Calculated properties

crystal  case  method  remark  log10 of the uptake selectivity for Co(0001) over SiO2 (ratio of rates) at 150 °C  log10 of the uptake selectivity for Co(0001) over SiO2 (ratio of rates) at 250 °C  log10 of the uptake selectivity for Co(0001) over SiO2 (ratio of rates) at 350 °C
pristine Co(0001) compared to a-SiO2 with a surface OH density of 4.1 per nm²  initial uptake of HfCl4 after the inhibitor acetylacetone (enol) (100 Pa; a layer with a one-molecule gap in each cell wherever it stays), precursor at 10 Pa  transition-state theory on optB88-vdW//r2SCAN+rVV10 (no better than guessing on published processes)  r2SCAN+rVV10 missed its lab check on sticking probabilities; first steps on ideal surfaces, not a film's selectivity; one patch of a glass that a learned potential made; the slab has a lower form; this approach missed its lab check on selectivity; uptake on Co(0001) may be too high  0.0  0.0  -0.7